First-principles data

yttrium rhodium silicide (YRh6Si4) (P-6m2) was studied in HSE06, where its density of states within about 0.4 eV of the Fermi level equals 0.266 states/eV per atom.
the Zn-In compound ZnIn2 (Fm-3m) was studied in optPBE-vdW (remark: doubtful), where its density of states within about 0.4 eV of the Fermi level equals 0.328 states/eV per atom.
Within HSE06, barium gallium antimonide (Ba6GaSb2) (P31m) is found to have a density of states within about 0.4 eV of the Fermi level of 0.850 states/eV per atom.
A Pb dopant on an Al site in Pd-Ag-Al compound Pd3Ag2Al (C2/m) (1 in 6) was studied in HSE06, where its density of states within about 0.4 eV of the Fermi level equals 0.230 states/eV per atom.
Within r2SCAN, Mn6SiGeC2 (I-42m) is found to have a density of states within about 0.4 eV of the Fermi level of 0.465 states/eV per atom, a spin polarisation near the Fermi level of -15.87 % and a largest spin moment on one atom of 3.289 μB.
Within r2SCAN, a neutral Ni monovacancy (next to 1 Co, 3 Mn and 8 Ni) in Mn-Co-Ni compound MnCoNi6 (C2/m) (32-atom cell) is found to have a density of states within about 0.4 eV of the Fermi level of 0.840 states/eV per atom, a spin polarisation near the Fermi level of -63.16 %, a net spin moment of the cell of 38.75 μB and a largest spin moment on one atom of 3.712 μB.
Within PBEsol, Ba2Zn2SiSn (P-6m2) is found to have a density of states within about 0.4 eV of the Fermi level of 0.416 states/eV per atom.
Neutral Au on the Pd site in Sc-Pd-Au-Zn compound ScPdAuZn (F-43m) (32-atom cell) was studied in r2SCAN, where its density of states within about 0.4 eV of the Fermi level equals 0.451 states/eV per atom.
Within r2SCAN, a S dopant on a P site in strontium iron phosphide (SrFe2P4) (I4/mmm) (1 in 16) is found to have a density of states within about 0.4 eV of the Fermi level of 0.521 states/eV per atom.
Neutral Pt on the Mg site in Mg-Hf-Pt-Pd compound MgHfPtPd (F-43m) (32-atom cell) was studied in HSE06, where its density of states within about 0.4 eV of the Fermi level equals 0.447 states/eV per atom.
Within r2SCAN+SOC, the neutral Mg self-interstitial in Ba-Mg-Au compound BaMgAu (P31m) (27-atom cell) is found to have a density of states within about 0.4 eV of the Fermi level of 0.587 states/eV per atom.
Within r2SCAN+D4+SOC, neutral Au on the In site (site 1 of 2) in Au-Ag-In compound AuAg15In4 (P4/mmm) (40-atom cell) is found to have a density of states within about 0.4 eV of the Fermi level of 0.285 states/eV per atom.
Within r2SCAN, a Ru dopant on a Ta site in potassium hafnium tantalum oxide (K3HfTa2O9) (P-3m1) (1 in 6) is found to have a density of states within about 0.4 eV of the Fermi level of 0.274 states/eV per atom.
Within PBEsol, GaMgBi2 (P4/mmm) (remark: doubtful) is found to have a density of states within about 0.4 eV of the Fermi level of 0.458 states/eV per atom.
Within PBEsol, neutral S on the Se site in Y4Se3S (Pm-3m) (32-atom cell) is found to have a density of states within about 0.4 eV of the Fermi level of 0.484 states/eV per atom.
A Cl dopant on an O site (5-fold site) in yttrium vanadium oxide (YVO3) (Pnma) (1 in 24) was studied in PBEsol, where its density of states within about 0.4 eV of the Fermi level equals 0.452 states/eV per atom, its spin polarisation near the Fermi level equals 97.06 %, its net spin moment of the cell equals 17 μB and its largest spin moment on one atom equals 1.625 μB.
Within SG4, Ba3Mg3Au6ZnCd2 (C2) is found to have a density of states within about 0.4 eV of the Fermi level of 0.481 states/eV per atom.
As substituting for Bi in BaPd4BiP2 (P4/mmm) (1 in 4) was studied in HSE06, where its density of states within about 0.4 eV of the Fermi level equals 0.444 states/eV per atom.
Al substituting for Sn in AgCu4Sn (F-43m) (1 in 4) was studied in WC, where its density of states within about 0.4 eV of the Fermi level equals 0.371 states/eV per atom.
Within PBEsol, Rh substituting for Si in Fe5Si3 (P63/mcm) (16.7% Rh) is found to have a density of states within about 0.4 eV of the Fermi level of 0.885 states/eV per atom, a spin polarisation near the Fermi level of -25.36 %, a net spin moment of the cell of 18.63 μB and a largest spin moment on one atom of 2.448 μB.
Within r2SCAN, magnesium lanthanum copper silicide (MgLaCu2Si2) (C2/m) is found to have a density of states within about 0.4 eV of the Fermi level of 0.340 states/eV per atom.
Within r2SCAN, lanthanum yttrium iridium oxide (LaY2IrO7) (Cmcm) is found to have a density of states within about 0.4 eV of the Fermi level of 0.209 states/eV per atom, a spin polarisation near the Fermi level of -65.15 % and a largest spin moment on one atom of 0.992 μB.
Within PBEsol, Fe2Pd8Ag (C2/m) is found to have a density of states within about 0.4 eV of the Fermi level of 0.864 states/eV per atom, a spin polarisation near the Fermi level of -36.30 %, a shear modulus (Hill average) of 65.38 GPa, a Young's modulus (Hill average) of 175.6 GPa, a largest spin moment on one atom of 3.259 μB and a Poisson's ratio (Hill average) of 0.343.
Within rVV10, a neutral interstitial H atom in Mo3VS6Se2 (P-6m2) (36-atom cell) (remark: doubtful: the moment doesn't fit the electron count, so bands are partly filled on this k-mesh) is found to have a density of states within about 0.4 eV of the Fermi level of 0.134 states/eV per atom, a spin polarisation near the Fermi level of 2.34 %, a net spin moment of the cell of 1.285 μB and a largest spin moment on one atom of 0.313 μB.
Within r2SCAN+rVV10, the Nb-Pt-Ni compound NbPtNi4 (F-43m) is found to have a density of states within about 0.4 eV of the Fermi level of 0.834 states/eV per atom.
Within rev-vdW-DF2, HfTi4N (P-1) is found to have a density of states within about 0.4 eV of the Fermi level of 0.956 states/eV per atom.
Neutral Fe on the P site in ScFe2CP (Cmcm) (30-atom cell) was studied in r2SCAN, where its density of states within about 0.4 eV of the Fermi level equals 0.564 states/eV per atom.
Within HSE06, an In dopant on a Sn site in rhodium tin antimonide (Rh6SnSb) (Fm-3m) (1 in 4) is found to have a density of states within about 0.4 eV of the Fermi level of 0.533 states/eV per atom.
Within MS-B86bl, the Hf-Zr-Bi compound HfZrBi (Pnma) is found to have a density of states within about 0.4 eV of the Fermi level of 0.765 states/eV per atom.
Fe substituting for Ir in Cs2IrClBr5 (I4mm) (1 in 4) was studied in r2SCAN+rVV10, where its density of states within about 0.4 eV of the Fermi level equals 0.605 states/eV per atom, its spin polarisation near the Fermi level equals -30.62 %, its net spin moment of the cell equals 8.458 μB and its largest spin moment on one atom equals 3.901 μB.
Within SOGGA11, the Ti-Ag-In compound Ti12AgIn3 (P4/mmm) is found to have a density of states within about 0.4 eV of the Fermi level of 1.387 states/eV per atom.
Within TM, a S dopant on a N site (next to 6 Hf) in hafnium zirconium titanium nitride (Hf2ZrTiN4) (P3m1) (1 in 16) is found to have a density of states within about 0.4 eV of the Fermi level of 0.310 states/eV per atom.